Calculated properties

| Crystal | Space group | Theory | Density [g/cm³] | Mean distance to the nearest neighbour [Å] | Lattice constant a [Å] | Mean distance from Ta to its 8 nearest neighbours [Å] |
|---|---|---|---|---|---|---|
| TaW | Pm-3m | r²SCAN | 17.96 | 2.798 | 3.231 | 2.798 |